DFT results

(101) surface of α-cristobalite SiO2 with 4.9 Q³ silanols per nm², reaction O-AlH2(NEtMe2)* + H2O → O-AlH(OH)(NEtMe2)* + H2 (co-reactant's ligand exchange; following O-H* + AlH3(NEtMe2) → O-AlH2(NEtMe2)* + H2; the grafted Al is bonded to one O of the surface), 1.63 nm² surface cell; r2SCAN+rVV10; highest occupied level of the slab relative to the vacuum level after the reaction and removal of any gaseous product: -6.76 eV; lowest unoccupied orbital energy of the slab on the vacuum scale after the step, once any gaseous product has left: -0.82 eV; post-step minus pre-step surface dipole moment per cell (outward positive, any released gas excluded): 0.10 e Å